## cleavage of adsorbed SiClN(CH3)2 into adsorbed SiN(CH3)2 and one Cl adatom on the Si-terminated (021) face of TiSi2 in the C49 structure (lattice constants ordered a < c < b)
RPBE//rev-vdW-DF2 results
remark: not checked against measurements
reaction energy (each species adsorbed separately): -0.55 eV

## Al(CH3)* + H* → CH4* + Al* on Al3Ta(110) (Al termination)
r²SCAN+rVV10//rev-vdW-DF2 results
remark: this method puts whole depositions too far uphill
reaction energy (each species adsorbed separately): -0.53 eV

## amorphous Si3N4 with 4.3×10¹⁴ cm⁻² NH2 and 4.3×10¹⁴ cm⁻² NH, reaction [C6H4N3]* + MoCl5 → Cl* + [C6H4N3]MoCl4 at a full inhibitor layer of benzotriazole (bound by benzotriazole + NH2* → C6H4N3* + NH3; 3.4 per nm²), 1.16 nm² surface unit cell
rev-vdW-DF2//r²SCAN+rVV10 results
remark: not checked against measurements; from a constrained structure, not a true saddle; its edge-sharing tetrahedra may be unusually reactive; one patch of a glass that a learned potential made; the slab has a lower form
transition-state energy (relative to the separated reactants): 0.68 eV
activation barrier (from the adsorbed state): 1.33 eV

## low quartz (silicon(IV) oxide), phosphorus replacing silicon complexed with nitrogen replacing oxygen, charge +1, C1 symmetry, atom: the defect's N, with 1 P and 1 Si as neighbours
HSE06 at r²SCAN's lattice results
single-atom (Einstein) wavenumber (stiffest axis, with all other atoms held): 1002 cm-1

## HfO2 (polar orthorhombic Pca2₁) doped with Mg on 3.12% of the cation sublattice and charge-balanced by vacancies on 1.56% of O sites, (001) epitaxial film, biaxial strain of -2%, alloy modelled by one Hf31MgO63 SQS, spatially uniform switching via a tetragonal structure
HSE06 on r²SCAN+rVV10 geometries results
remark: not checked against measurements
switching barrier: 63.7 meV per formula unit

## the aqueous oxidation of the Ge-H bond of Ge(SiH3)2(OH)-H (a cluster model of SiGe) by HO2⁻, 3 further explicit waters, etchant at 1 mol/L, multistep oxidation
ωB97M-V/SMD//B3LYP-D4 results
remark: this method missed its lab check; probably too high, as this functional overestimates saddles with a long O-O bond; ωB97M-V's barriers for Ge and SiGe are far above those from measured etch rates
gas-phase electronic part of the Gibbs energy barrier at 25 °C: 3.1 kJ/mol
continuum solvation part of the Gibbs energy barrier at 25 °C: 59.4 kJ/mol
zero-point part of the Gibbs energy barrier at 25 °C: 1.4 kJ/mol
thermal enthalpy part of the Gibbs energy barrier at 25 °C: 1.7 kJ/mol
entropic (-TΔS) part of the Gibbs energy barrier at 25 °C: 50.3 kJ/mol

## Sr-doped wurtzite ZnO with Sr on 4.17% of cation sites, no applied stress, one quasirandom Zn46Sr2O48 supercell, lowest-energy route found for polarity inversion of 48 f.u., path unconstrained
GGA-PBEsol results
remark: not checked against measurements
switching barrier: 52.5 meV per formula unit

## fcc Rh(111)/TaN(001)/fcc Rh(111) junction with 4 atomic layers of rock-salt TaN, bottom-to-top order, 15:10:15 commensurate interface supercell (surface cells per layer), max. strain 2.2%, layer-to-layer twist of close-packed rows 4°, then 4°, top electrode twinned with respect to the bottom one
r²SCAN results
remark: an idealized interface
interlayer spacing (between the lower Rh and the TaN): 2.48 Å
shortest Rh-N distance (between the lower Rh and the TaN): 2.55 Å
shortest Rh-Ta distance (between the lower Rh and the TaN): 2.37 Å

## bare monoclinic WO3(001), etch step HF(g) → F (on 1 W) + H (on 1 O) (HF splitting its H-F bond, starting over W and O), 1.08 nm² cell
RPBE//r²SCAN+rVV10 results
remark: not checked against measurements
activation barrier (from the adsorbed state): 0.57 eV
transition-state energy (relative to the separated reactants): 0.45 eV
reverse barrier: 0.12 eV

## CuAu-ordered GaAlAs2 in P-4m2, interstitial F, an ordered alloy
HSE results
remark: a lower state may be missing; this method missed its lab check
transition level above valence band (+1/-1): 0.21 eV
transition level below conduction band (+1/-1): 1.64 eV

## monoclinic zirconium(IV) oxide in P21/c, chromium replacing zirconium, net spin moment: 0 μB for charge +2, 1 μB for charge +1
DD-r²SCAN results
remark: the same atoms are lower as another defect; the spin is unsure; the host itself traps this carrier about as well
transition level above valence band (+2/+1): 0.64 eV
transition level below conduction band (+2/+1): 5.37 eV

## Si3Ge (P-4m2) with As on 2.08% of the Ge sites (2.5×10²⁰ cm⁻³), ordered alloy, periodic array of neutral dopants, at the undoped r2SCAN lattice, no spin-orbit coupling
r²SCAN results
remark: the same calculation in HSE06 missed its lab check; the sampled k-points may miss some valleys
Fermi level above the valence band edge: 0.769 eV
optical effective mass of the electrons: 0.437 m_e
unscreened plasma energy: 0.890 eV

## tantalum disilicide (TaSi2) in P6222, tungsten replacing tantalum
r²SCAN results
remark: not checked against measurements
solution energy (against bulk W and bulk Ta): 0.73 eV

## a-In–Ga–Zn–O with cation ratio In:Ga:Zn = 1:1:4, Zn atom (bonded to 4 O; 3.88 Å from the defect) at interstitial H (charge -1; as H on metal; nearest metals Zn at 1.7 Å, Zn at 1.7 Å, In at 2.8 Å, Ga at 3.0 Å and Zn at 3.4 Å)
r²SCAN results
remark: such values missed their lab check; a learned potential made the glass; usually not the lowest form at this charge; the sign means little, as η is near 1
quadrupole coupling C_Q of ⁶⁷Zn: 19.8 MHz
field-gradient asymmetry η: 0.94

## tetragonal yttrium dicarbide in I4/mmm
r²SCAN + SOC results
remark: not checked against measurements
Fermi surface area summed over both spins: 28.6 Å⁻²
mean Fermi velocity: 10.5 ×10⁵ m/s
density of states at the Fermi level: 0.247 states/(eV atom)

## product complex of the gas-phase reaction Si(CH3)3(N(CH3)2) + Si(OCH3)(OSiH3)3 → Si(CH3)3(OCH3) + Si(OSiH3)3(N(CH3)2), singlet; second reactant: a molecular model of a methoxy group; surface modeled: silica
ωB97X-D3(BJ) results
Si-N distance (bond that the reaction breaks): 4.22 Å
Si-N Mayer bond order (bond that the reaction breaks): 0.00
Si-O distance (bond that the reaction breaks): 3.43 Å
Si-O Mayer bond order (bond that the reaction breaks): 0.00
Si-O distance (bond that the reaction forms): 1.66 Å
Si-O Mayer bond order (bond that the reaction forms): 1.04

## inverse spinel dizinc stannate in P4122, bromine replacing oxygen, at the 8d position surrounded by 3 Zn and 1 Sn atoms at 2.04 Å on average
DD-RSH-CAM results
distance from the Br atom to its nearest neighbour, Zn (charge +1): 2.48 Å
displacement of the Br atom from the lattice site (charge +1): 0.41 Å

## a single Re adatom at an A step (with a square microfacet) of Re(0001)
transition-state theory on r²SCAN+rVV10 results
remark: this method missed its lab check on barriers
rate per path of hopping on the terrace (25 °C): 66 s⁻¹
rate per path of hopping on the terrace (100 °C): 9000 s⁻¹
rate per path of hopping on the terrace (250 °C): 2.5e+06 s⁻¹
rate per path of hopping on the terrace (400 °C): 5.6e+07 s⁻¹

## an isolated pair of neutral Ru and Re atoms, lowest electronic state found, spin-unrestricted
scalar-relativistic r²SCAN results
net number of unpaired spins (1.6 Å apart): 3
net number of unpaired spins (1.8 Å apart): 3
net number of unpaired spins (2 Å apart): 3

## Pca21 La:ZrO2 (6.25% La on the cation sublattice, 1.56% compensating V_O on the O sublattice, dopants filling adjacent (001) cation planes in sequence), Zr30La2O63 supercell, zero stress
HSE results
remark: not checked against measurements
mean optical permittivity: 4.64

## niobium indium carbide MAX phase, cell and coordinates from the r²SCAN meta-GGA
r²SCAN + SOC results
mean Fermi velocity: 5.35 ×10⁵ m/s

## gas-phase encounter complex of MoF6 and Si(NH2)4 leading to Mo(NH2)F5 and SiF(NH2)3, singlet; second reactant: a molecular model of an amino group; surface modeled: silicon nitride
ωB97X-D3(BJ) results
Si-F distance (bond that the reaction forms): 2.83 Å
Si-F Mayer bond order (bond that the reaction forms): 0.03

## H_i near the SiO2/Si0.75Ge0.25(110) interface, Si0.75Ge0.25 coherently strained to Si, 0.6 Å from interface 2 inside Si0.75Ge0.25, charge-dependent bonding: 2 Si at +1, 1 Si at -1
HISS results
remark: one site in one model; the same calculation in HSE06 missed its lab check
effective correlation energy U (charge 0): -0.20 eV

## the gas-phase oxygen transfer CrO2Cl2 + CO → CrOCl2 + CO2
transition-state theory with Eckart tunneling on ωB97M-V//ωB97X-D3(BJ) results
remark: this method missed its lab check on rates; spin-contaminated; needs a change of spin, so may be far slower
log10 of the rate constant in cm³ molecule⁻¹ s⁻¹ (100 °C, singlet path, high-pressure limit): -24.5
log10 of the rate constant in cm³ molecule⁻¹ s⁻¹ (200 °C, singlet path, high-pressure limit): -22.0
log10 of the rate constant in cm³ molecule⁻¹ s⁻¹ (300 °C, singlet path, high-pressure limit): -20.3
log10 of the rate constant in cm³ molecule⁻¹ s⁻¹ (400 °C, singlet path, high-pressure limit): -19.1

## clean α-Al2O3(0001), C atom (bonded to H and 2 C, and to Al of the surface) of intact adsorbed benzene, adsorbed at an areal density of 0.73/nm²
HSE06 ΔSCF on r²SCAN+rVV10 geometries results
remark: not checked against measurements
core-level C 1s binding-energy shift (relative to C bonded to H and 2 C in gaseous C6H6): 0.26 eV

## ABC-type thermal ALD process for Al3Ti on Al-terminated Al3Ti(110) (A = Ti(N(CH3)2)4, B = AlCl3, C = H2), doses: 10 Pa for 2 s then 100 Pa for 10 s then 100 Pa for 10 s, with 5 s purges
a mean-field microkinetic model on optB88-vdW//rev-vdW-DF2 (worse than guessing on published processes) results
remark: this model missed its lab check; the model has no sink for the precursor's carbon, so any that stays limits growth; saturation is unsure, as dense layers rebuild the surface; no growth of Al3Ti, with solid TiC favoured; that may be false, as this functional puts deposition too far uphill
net Al growth per cycle (100 °C): 0.00 atoms/nm²
net Ti growth per cycle (100 °C): 0.00 atoms/nm²

## tetragonal P4mm BaTiO3(001) ferroelectric capacitor with V(001) electrodes under short-circuit boundary conditions, 17 cation planes thick, ending in BaO, bcc V strained to fit the film, abrupt single-domain model, polarity named as it started, planes counted from the interface that the polarization points away from
r²SCAN+rVV10 results
remark: not checked against measurements; the electrode is strained by up to 5.9%; the film lost most of its polarization as it relaxed
mean cation Bader charge in cation plane 13: 1.56 e
mean cation Bader charge in cation plane 14: 2.25 e
mean cation Bader charge in cation plane 15: 1.56 e
mean cation Bader charge in cation plane 16: 2.21 e
mean cation Bader charge in cation plane 17: 1.43 e

## titanium monosilicide (TiSi) in Pnma, (201) face, outer planes as cut: Si/Si/TiSi/Ti at depths of 0.0/0.3/0.9/1.5 Å, axes: 6.5 × 3.6 × 5.0 Å
r²SCAN+rVV10//rev-vdW-DF2 results
remark: not checked against measurements
surface energy (at mid-range chemical potentials): 2.51 J/m2

## H-terminated Si(111) (one H per surface Si atom), band of the antisymmetric deformation of CH3 bonded to N (mixed with the umbrella of CH3 bonded to N; the lower in wavenumber of 2 such; 3 modes per cell) at the reacting site after the step Si-H* + Hf(NEtMe)4 → Si-Hf(NEtMe)3* + HNEtMe, 1.2 nm² supercell
GGA-PBEsol results
remark: not checked against measurements; the product may have lower forms; rough, from few k-points
infrared intensity (per cell, summed over both in-plane directions): 29 km/mol

## silylation channel of the gas-phase IrCl3 + SiH4 reaction leading to Ir(SiH3)Cl2 + HCl
CCSD(T)//ωB97X-D3(BJ) results
remark: not checked against measurements; a large T1 diagnostic; strong spin-orbit coupling is left out; its basis overbinds saddles with such heavy atoms, so the barrier is probably too low
transition-state enthalpy at 298 K (relative to the separated reactants, triplet path, step 1 of 2): -86.8 kJ/mol

## a-In–Ga–Zn–O with cation ratio In:Ga:Zn = 5:1:3, O atom (bonded to 2 In, 1 Ga and 1 Zn; 2.76 Å from the defect) at an O vacancy holding two H (charge 0; as two H on metals; the missing O was bonded to 3 In and 1 Ga; nearest metals Ga at 1.9 Å, In at 2.3 Å, In at 2.3 Å, In at 2.4 Å and In at 3.5 Å)
LAK on r²SCAN geometries results
remark: such values missed their lab check; a learned potential made the glass
quadrupole coupling C_Q of ¹⁷O: 1.83 MHz

## free-standing wurtzite (P6_3mc) GaN(0001) slab with 2 cation layers, (2×2) surface cell of 35 Å², F⁻ added to the positive face and H⁺ to the negative face, 3 of each
one-shot HSE06 on r²SCAN+rVV10 orbitals and geometries results
remark: this method missed its lab check; sensitive to the arrangement of H; the k-mesh can miss a band edge
ionisation energy (from the bulk band edge, polarization's positive face): 7.88 eV
ionisation energy (from the bulk band edge, polarization's negative face): 4.95 eV